DFT results

1. an O vacancy near the interface of SiO2 on the polar faces of 4H-SiC (model 3), 5.2 Å into the amorphous SiO2 from interface 2, the C face, (000-1), of 4H-SiC against SiO2, at a site bonded to 2 Si: HSE06 (remark: one site in one model) net spin moment (charge state +1) 1 μB, shortest distance across the vacancy, Si-Si (charge state +1) 5.37 Å, largest Hirshfeld spin of one atom, on Si (charge state +1) 0.70 μB
2. single In vacancy near where Al2O3 meets the As-terminated (001) face of In0.5Ga0.5As, in In0.5Ga0.5As, 5.4 Å off interface 2, lower face (001) of In0.5Ga0.5As terminated by As against Al2O3, bonded to 4 As: HSE06 (remark: one site in one model; the defect moves or rebonds away from this site) net spin moment (charge state +3) 0.00 μB, shortest distance across the vacancy, As-As (charge state +3) 2.48 Å
3. interstitial Si near the interface of Si4O5N2 on Si(001), 1.6 Å into the Si from interface 1, bonded to 1 N + 1 O + 1 Si at charge +2, bonded to 2 Si at charge -1: HSE06 (remark: one site in one model; the defect moves or rebonds away from this site) net spin moment (charge state +1) 1 μB, length of the Si atom's shortest bond, to O (charge state +1) 1.644 Å, intrinsic atomic orbital (IAO) charge of the Si atom (charge state +1) 0.55 e, largest Hirshfeld spin of one atom, on Si (charge state +1) 0.39 μB